First-principles data

near-interface oxygen vacancy in a-Al2O3/a-In3GaZn2O8, 1.7 Å into the amorphous In3GaZn2O8 from interface 2, total charge 0, reaction: the O vacancy + H2 → 2 H on its cations; DFT (r2SCAN) (remark: one path at one site in one model; an end point may not be fully relaxed; not checked against measurements); forward barrier 1.11 eV; reverse barrier 1.14 eV; reaction energy (final less initial state) -0.03 eV
regular O site near the interface between amorphous InGaZnO4 and amorphous Al2O3 on top of it, 0.2 Å into the amorphous InGaZnO4 from interface 1, total charge +1, reaction: O-H → H on another O, sought towards the channel's middle; hybrid DFT (HSE06) (remark: one path at one site in one model; not checked against measurements); forward barrier 0.11 eV; reverse barrier 0.34 eV; reaction energy (final less initial state) -0.22 eV
Si2N2O on (001)-oriented Si, Si dangling bond (backed by three Si, a centre of the Pb family) near the interface, 0.8 Å into the Si from interface 1, total charge 0, reaction: Si-H + H2O → Si-OH + H2; r2SCAN+rVV10 (remark: one path at one site in one model; the bonds that change differ from those named; not checked against measurements); forward barrier 2.05 eV; reverse barrier 2.29 eV; reaction energy (final less initial state) -0.24 eV
regular Hf-O bond near the a-HfO2/a-In2O3 interface, 1.5 Å into the amorphous HfO2 from interface 2, total charge 0, reaction: among the atoms of Hf-O + H2, a step that breaks In-O, In-O, In-O, In-O, In-O, O-Hf and H-H and forms In-O, In-O, In-O, In-O, In-O, In-O, In-O, O-H and O-H; hybrid DFT (HSE06) (remark: one path at one site in one model; a more direct path may be much lower; an end point may not be fully relaxed; may include a change elsewhere in the stack; more than one step, with one saddle converged; not checked against measurements); forward barrier 1.03 eV
regular Si-O bond near the interface of SiO2 on the polar faces of 4H-SiC, 1.7 Å into the amorphous SiO2 from interface 1, the Si face, (0001), of 4H-SiC against SiO2, total charge 0, reaction: Si-O + H2 → Si-H + H-O; hybrid DFT (HSE06) (remark: one path at one site in one model; not checked against measurements); forward barrier 2.98 eV; reverse barrier 1.21 eV; reaction energy (final less initial state) 1.77 eV
O vacancy near the interface of amorphous Al2O3 on the (001) surface of bixbyite In2O3, 1.1 Å into the amorphous Al2O3 from interface 2, total charge +1, reaction: H in the O vacancy → the vacancy + H on a nearby anion; DFT (r2SCAN) (remark: one path at one site in one model; an end point may not be fully relaxed; more than one step, with one saddle converged; not checked against measurements); forward barrier 1.73 eV
AsGaIn≡As• near Al2O3 on As-terminated In0.5Ga0.5As(001), 1.4 Å into the In0.5Ga0.5As from interface 2, the lower As-terminated (001) face of In0.5Ga0.5As against Al2O3, total charge 0, reaction: among the atoms of As• + HF, a step that breaks As-H and forms As-H; hybrid DFT (HSE06) (remark: one path at one site in one model; a more direct path may be much lower; the dangling bond's spin starts on another atom; more than one step, with one saddle converged; not checked against measurements); forward barrier 2.15 eV
Al dangling bond (backed by three N) near the interface of Si3N4 on the polar faces of Al0.25Ga0.75N, 0.7 Å into the Al0.25Ga0.75N from interface 1, the metal face, (0001), of Al0.25Ga0.75N against Si3N4, total charge 0, reaction: Al• + H2 → Al-H + H; DFT (r2SCAN) (remark: one path at one site in one model; the H2 is bound to the site; the released atom ends up bonded, not free; not checked against measurements); forward barrier 0.50 eV; reverse barrier 1.22 eV; reaction energy (final less initial state) -0.72 eV